Simulation summary

| compound | system | functional | remark | standard-state Gibbs free energy change (25 °C) [kJ/mol] |
|---|---|---|---|---|
| aqueous conversion of [Sb(OH)4]⁻ (seesaw, singlet) to [SbO(OH)2]⁻ (trigonal pyramidal, singlet) | any H2O consumed or released counted as liquid water | PBE0-D3(BJ)/SMD//B3LYP-D4 with no outer waters | not checked against measurements | 12.0 |
| aqueous conversion of [CoF5(H2O)]²⁻ (octahedral, singlet) to [CoF5]²⁻ (trigonal bipyramidal, quintet) | any H2O consumed or released counted as liquid water | r²SCAN-D4/SMD//B3LYP-D4 with no outer waters | not checked against measurements; a species may have a lower form | -24.2 |
| aqueous conversion of [MoO3(C9H6NO)(H2O)]⁻ (distorted octahedral, singlet, ligand bound by 1 phenolic O and 1 ring N) to [MoO3(C9H6NO)]⁻ (trigonal bipyramidal, singlet, ligand bound by 1 phenolic O and 1 ring N) | balanced by liquid water; ligand, in any protonation state: 8-hydroxyquinolinate | LC-ωPBE-D3(BJ)/SMD//B3LYP-D4 with no outer waters | not checked against measurements | -15.5 |
| transformation of the [AlF₂(OH)(H₂O)₃] octahedron into the [AlF₂(OH)(H₂O)₂] trigonal bipyramid in water (spin multiplicity 1 for both) | any H2O consumed or released counted as liquid water | r²SCAN-D4/SMD//B3LYP-D4 with no outer waters | not checked against measurements | -8.0 |
| aqueous conversion of [Bi(C6H5O7)(H2O)4] (distorted capped trigonal prismatic, singlet, ligand bound by 1 alcohol O and 2 carboxyl O, protonated at carboxyl O) to [Bi(C6H5O7)(H2O)3] (octahedral, singlet, ligand bound by 1 alcohol O and 2 carboxyl O, protonated at carboxyl O) | balanced by liquid water; ligand, in any protonation state: citrate | LC-ωPBE-D3(BJ)/SMD//B3LYP-D4 with no outer waters | not checked against measurements | -9.6 |
| aqueous conversion of [Zn(NCS)(H2O)5]⁺ (octahedral, singlet, ligand bound by 1 N) to [Zn(NCS)(H2O)4]⁺ (trigonal bipyramidal, singlet, ligand bound by 1 N) | balanced by liquid water; ligand, in any protonation state: thiocyanate | LC-ωPBE-D3(BJ)/SMD//B3LYP-D4 with no outer waters | not checked against measurements | -2.9 |
| the aqueous conversion of [InCl2(OH)(H2O)3] (octahedral, singlet) to [InCl2(OH)(H2O)2] (trigonal bipyramidal, singlet) | balanced by liquid water | ωB97M-V/SMD//B3LYP-D4 with no outer waters | not checked against measurements | -0.4 |
| aqueous conversion of [Fe(NO3)(OH)(H2O)4]⁺ (octahedral, sextet, ligand bound by 1 O) to [Fe(NO3)(OH)(H2O)4]⁺ (pentagonal bipyramidal, sextet, ligand bound by 2 O) | ligand, in any protonation state: nitrate | PBE0-D3(BJ)/SMD//B3LYP-D4 with no outer waters | not checked against measurements; a structure keeps a stray imaginary mode | 2.9 |